Computed values

a (20-23)-oriented InSc2N surface in P6_3/mmc was studied in r²SCAN, where its surface energy γ equals 1.4 J/m².
Within r²SCAN, a (114)-oriented Al2Cu3Pd4 surface in I4/mmm is found to have a surface energy γ of 1.7 J/m².